With r2SCAN+rVV10, we obtain for an O atom (in C12H21O5Ti; bonded to 2 O) of the adsorbed product of the step O-Ti(C5Me5)(OMe)2* + O3 → O-Ti(OMe)2(C5Me5O3)* (earlier: Ti(C5Me5)(OMe)3 binds at O-H and loses OMe as MeOH) on (101) face of alpha-cristobalite SiO2 carrying 4.9 hydroxyls per square nanometre as single silanols (coverage 0.61 per nm²) (remark: the product may have lower forms) an O–O bond length of 1.43 Å and a height along the surface normal, measured from the adsorbate-free slab's topmost heavy atom of 4.5 Å.